Calculated properties

crystal  symmetry  case  functional  remark  result
YSc6Se7S  P-4m2  middle pair  AM05  -  density of states N(E) averaged over approximately EF ± 0.4 eV 0.508 states/eV per atom
Ba2 Pd1 Pt1  P21/m  (100) surface, 5.7 Å film  r2SCAN meta-GGA  doubtful  workfunction 1.75 eV
Al1 C1 Co2 Y1  Cmcm  -  HSEsol  -  density of states N(E) averaged over approximately EF ± 0.4 eV 0.372 states/eV per atom
Ag2TlAsS4  I222  (010) surface, 13.6 Å film  WC  doubtful: the cells may differ in a second way, such as a distortion that only some of them made, so their differences needn't come from the stated change  calculated min. direct gap 1.292 eV